DFT results

a (110)-oriented Au<sub>3</sub>InSb<sub>2</sub> surface (I4/mmm) (11.2 Å thick) was studied in hybrid DFT (HSE06), where its calculated bandgap equals 0.00 eV.